First-principles data

When VLuO3 perovskite is calculated with WC, the magnetic moment is 0.4 μB per atom. When PtAl3Cu2Ti4 (Amm2, #38) is calculated with SOGGA11, the magnetic moment is 0.0 μB per atom. We ran DFT-LDA on CrTi4N4 (I4/m, #87) and found that its magnetic moment is 0.0 μB per atom. When the tetragonal rutile vanadium dioxide (001) surface (7.0 Å film) is calculated with DFT (r2SCAN) (remark: doubtful), the magnetic moment is 0.2 μB per atom.